Simulation summary

Compound; Symmetry; System; Functional; Remark; Result
H-covered AlN(0001); -; neutral Sb atom on N's site, H on three top atoms in four, 1.00 nm² cell; r²SCAN+rVV10; "this method missed its lab check; includes a rearrangement of the surface; other bonds change too"; segregation energy from the sixth atomic layer to the second atomic layer (negative if favourable) -6.48 eV
Al–N bond cleavage in AlCl2(H2O)-NHAl(OH)2(H2O) (a cluster model of AlN) by F⁻ in aqueous solution; -; 3 additional explicit water molecules, 1 M etchant, pathway in which the metal first binds the incoming group; PBE0-D3(BJ)/SMD//B3LYP-D4; "this method missed its lab check; includes the metal's uptake of water; the metal may hold too few waters; forms with a further bridge, which can be much lower, were left out"; "ΔGRC relative to isolated reactants (T = 25 °C) -15.2 kJ mol⁻¹; Gibbs free energy of the first transition state (Al-F bond formation and 2 H transfers) relative to the separated reactants at 25 °C 11.4 kJ mol⁻¹; ΔG(INT) relative to isolated reactants (bond unbroken, new metal-bound group other than H₂O, T = 25 °C) -37.8 kJ mol⁻¹; Gibbs energy at 25 °C of the second transition state, where the aluminum–nitrogen bond breaks, referenced to infinitely separated reactants 11.9 kJ mol⁻¹; relative Gibbs energy of the post-reaction complex (25 °C, separated reactants as zero) -71.2 kJ mol⁻¹"
α-cristobalite SiO2(101) with 4.9 single silanols per nm²; -; "band of the bend of CH bonded to two C and Hf (mixed with the C-C stretch of CH bonded to two C and Hf; the 3rd highest in wavenumber of 6 such; 2 modes per cell) at the reacting site before the step O-Hf(C5H5)(NMe2)(OH)* + H2O → O-Hf(C5H5)(OH)2* + HNMe2 (earlier: HfCp(NMe2)3 binds at O-H and loses NMe2 as HNMe2, then H2O replaces the grafted group's NMe2 with OH, releasing HNMe2), 1.6 nm² cell"; DFT (PBEsol); such values missed their lab check in r2SCAN+rVV10; mean harmonic wavenumber weighted by IR intensity 1046 cm⁻¹
Mo(110), with half a layer of O in threefold hollows (2×1); -; "C atom (in C5HF6O2; bonded to 3 F and C; one of 2 alike) of reacted hexafluoroacetylacetone (enol) (split into C5HF6O2 (on Mo) and H (on O)), coverage 0.89 per nm²"; RPBE ΔSCF on r²SCAN+rVV10 geometries; "not checked against measurements; other products may be lower"; core-level C 1s binding-energy shift (relative to C bonded to 3 F and C in gaseous Hhfac, a mean over 2 such atoms, after adding the adsorbate-free surface's work function) -2.64 eV
monoclinic gallium(III) oxide; -; complex formed by an oxygen vacancy and calcium replacing gallium (V_O–Ca_Ga), mean bond lengths 1.84 Å to the 4 O neighbours of the Ga site and 1.91 Å to the 3 Ga neighbours of the O site, net magnetization 1 μB at charge +2 and 0 μB at charge +1, metastable configuration of charge +1; hybrid DFT (HSE06); such barriers missed their lab check, and real ones can be far lower; classical electron trapping barrier from configuration-coordinate potential energy curves, defect charge +2 before capture 0.89 eV
gaseous Ta(O)H; -; name: hydridooxotantalum; B2GP-PLYP-D3(BJ)//ωB97X-D3(BJ); "not checked against measurements; a ground state's spin is unsure; spin-contaminated; lacks much of the ion's spin-orbit lowering"; adiabatic electron affinity EA_ad 1.21 eV
near-interfacial V_O defect with one N atom added, a-HfO2 on a-SiO2; -; in the amorphous SiO2, 1.5 Å away from interface 1; hybrid DFT (HSE06); one site in one model; "total spin magnetization in charge state -1 0.00 Bohr magnetons; distance from the N atom to its nearest bonded neighbor, Si, in the -1 charge state 1.688 angstrom; intrinsic atomic orbital (IAO) partial charge of N in charge state -1 -1.12 e"
amorphous oxide with a metal composition of In:Ga:Zn = 5:1:6; -; "Zn atom (bonded to 4 O and 1 H; to 4 O without the defect; 1.77 Å from the defect) at two interstitial H from a split H2 (charge 0; as one H on metal and a hydroxyl; the metals nearest to either H are Zn at 1.7 Å, Zn at 1.8 Å, In at 2.7 Å, Zn at 2.7 Å and Zn at 2.7 Å)"; DFT (r2SCAN); "such values missed their lab check; a learned potential made the glass; the sign means little, as η is near 1"; "⁶⁷Zn quadrupolar coupling constant C_Q -7.0 MHz; quadrupolar asymmetry 0.96"
amorphous InGaZnO4 with 6.9 OH per nm²; -; band of the bend of OH bonded to Si (one mode per cell) at the reacting site after the step O-SiH3* + H2O → O-SiH2(OH)* + H2 (earlier: SiH3(NiPr2) binds at O-H and loses NiPr2 as HNiPr2), 1.2 nm² cell; DFT (PBEsol); "not checked against measurements; one small patch, and a learned potential made the glass; the product may have lower forms"; IR intensity per cell from the dynamic dipole normal to the surface 1.8 km/mol
formation of SiH3SiH2* and H* from Si2H6* on the Co/Si-terminated CoSi(100) slab with CO preadsorbed at a surface density of 3.4 nm⁻²; -; slab area 1.17 × 10⁻¹⁴ cm² per cell; harmonic transition-state theory on RPBE//rev-vdW-DF2; no saddle was found on the path; "log10(k_rev/s⁻¹) at 300 °C, per site at unit coverages 9.7; base-10 logarithm of the reaction probability per incident gas molecule at 300 °C, if not blocked by the layer 0.0"
elementary step SiH3Cl* → SiH3* + Cl* on the Si termination of Mo3Si(110) at 5.9 nm⁻² I precoverage; -; slab area 1.35 × 10⁻¹⁴ cm² per cell; rev-vdW-DF2; "not checked against measurements; an adsorbed state may be short-lived"; ΔE of reaction with adsorbates at infinite separation 1.04 eV
wurtzite gallium nitride; P6_3mc; complex formed by manganese replacing gallium and lithium replacing gallium (Mn_Ga–Li_Ga), charge +1, spin 1/2, about Cs symmetry, nucleus: Ga with 4 N at 1.92 to 1.96 Å, 6.12 Å from the atom with the most spin, mean of 2 alike; r²SCAN on HSE06 geometries; "the ground state is unsure; may not be the lowest state of this charge; may be spin-contaminated; the isotropic part lacks core polarization; in a test radical the isotropic part was over 25% off the all-electron value"; "gallium-69 contact hyperfine constant 93.2 MHz; axial hyperfine coupling constant b of ⁶⁹Ga (with A∥ = a + 2b) 0.15 MHz"
gaseous AlMe(OH)2; -; name: dihydroxo(methyl)aluminium; binary-encounter-Bethe (BEB) theory on G0W0 levels//ωB97X-D3(BJ); not checked against measurements; "electron-impact total ionization cross section (TICS) at 12 eV 0.0841 Å²; electron-impact total ionization cross section (TICS) at 15 eV 1.03 Å²; electron-impact total ionization cross section (TICS) at 20 eV 3.22 Å²; electron-impact total ionization cross section (TICS) at 30 eV 6.40 Å²; electron-impact total ionization cross section (TICS) at 50 eV 9.15 Å²; electron-impact total ionization cross section (TICS) at 70 eV 9.85 Å²"
TiSi2; Fddd; randomly placed Rh atoms on Ti sites, 11.9 per 100 lattice sites, or 36% of the Ti sites; DFT (PBEsol); -; "density 5.08 g/cm³; volume change relative to the perfect crystal with the same number of lattice sites (uncertainty at least 0.5 percentage points) -2.2 %"
hexagonal V2AlC (vanadium aluminum carbide); P6_3/mmc; germanium diffusion via vacancies, replacing aluminum, with an aluminum-site vacancy as its partner; optB86b-vdW on r²SCAN geometries; not checked against measurements; solute–vacancy binding energy (positive = attractive) 0.24 eV
hydrogen-terminated 4H-SiC(0001) with one Si-H bond per top-layer Si atom; -; "etch step (*C)Si(OH)3 + H2O(g) → *CH + Si(OH)4(g) (H2O breaking the last Si-C back bond; once the site has reacted with 2 H2O), simulation box with 0.98 nm² in-plane area"; r²SCAN+rVV10; on the hexagonally stacked one of this polytype's two terraces; "E_HOMO − E_vac of the slab before reaction -5.64 eV; slab conduction band minimum (CBM) including surface states, relative to vacuum, before reaction -2.83 eV; difference in outward supercell dipole between the transition state and the starting surface (TS minus surface) 0.00 e Å"
monoclinic zirconium dioxide; -; iridium replacing zirconium (Ir_Zr), M_tot = 1 μ_B at q = 0, M_tot = 0 μ_B at q = -1; DFT (r2SCAN); "the host also self-traps holes; from an extrapolated curve; such barriers missed their lab check, and real ones can be far lower"; Eb,p (classical, CC diagram, q = -1 before capture) 0.59 eV
the gas-phase abstraction GeCl2 + GeH3 → GeCl + GeH3Cl; -; -; CCSD(T)//ωB97X-D3(BJ); -; molar reaction enthalpy ΔrH at T = 298 K -5.7 kJ mol⁻¹
gaseous GaI; -; name: gallium monoiodide; binary-encounter-Bethe (BEB) theory on G0W0 levels//ωB97X-D3(BJ); not checked against measurements; incident electron energy at maximum ionization cross section 53 eV
gaseous Ir(EtCp); -; name: (ethylcyclopentadienyl)iridium; G0W0@ωB97X-D3(BJ)//ωB97X-D3(BJ); not checked against measurements; "negative of the energy of occupied level 13 relative to vacuum, counted from the highest, degenerate levels grouped 12.6 eV; negative of the energy of occupied level 14 relative to vacuum, counted from the highest, degenerate levels grouped 13.3 eV; negative of the energy of occupied level 15 relative to vacuum, counted from the highest, degenerate levels grouped 13.4 eV; negative of the energy of occupied level 16 relative to vacuum, counted from the highest, degenerate levels grouped 13.9 eV; negative of the energy of occupied level 17 relative to vacuum, counted from the highest, degenerate levels grouped 14.1 eV; negative of the energy of occupied level 18 relative to vacuum, counted from the highest, degenerate levels grouped 14.6 eV"
vacancy on an O site in a stack of m-HfO2(010) with Mo(110) electrodes on both sides; -; interface #1, 6.7 Å from the electrode's outermost atomic layer, in the monoclinic phase of HfO2, CN = 4 (Hf), 9.4×10¹³/cm²; DFT (r2SCAN); "one site in one model; not checked against measurements"; "defect formation energy for electrons exchanged with the electrode Fermi level, with respect to O2 molecules 6.76 eV; scavenging energy for moving this site's O to an interstitial site inside the electrode (negative = favourable) 5.99 eV; interface segregation energy of O from this site, nearer interface (negative if favourable) 2.08 eV"
parallel bilayer GaS at the midpoint of the sliding path from AbbA BccB to AbbA CaaC; -; biaxial strain ε = +2%, site order: bottom to top, uppercase = anion; DFT-LDA; not checked against measurements; "energy referenced to the AbbA BccB configuration 15.43 meV per unit cell; van der Waals gap (distance between facing atomic planes) 3.123 angstrom"
clean Cu2O(111) surface; -; C atom (bonded to 3 H and O) of intact adsorbed MeOH, 0.81 nm⁻² coverage; HSE06 ΔSCF on r²SCAN+rVV10 geometries; "its lab check passed, but had no case like this; another termination may be more stable; the surface is metastable, as it has a lower form; includes a rearrangement of the slab; less sure, as electrons probably drifted into a level that the hole pulls down"; binding energy Eb of the carbon 1s level with respect to the vacuum level of the surface without adsorbates (calibrated to one measured line) 292.13 eV
otherwise H-covered Si(110); -; band of the antisymmetric Si-Cl stretch of Cl bonded to Si (one mode per cell) at the reacting site after the step SiHCl3(g) → SiHCl2* + Cl* (at two bonded surface atoms (bare Ge and bare Ge)), 1.3 nm² cell; DFT (PBEsol); the product may have lower forms; mean internuclear distance r of the bonds taking part in the stretch 2.057 angstrom